At the HSE06 level, VTaN2 (Cmc21) shows a calculated Eg of 0.00 eV.